First-principles data

DFT-r2SCAN predicts that cobalt phosphosulphide (CoPS) [Pmn21] has an energy of formation of -0.63 eV per atom.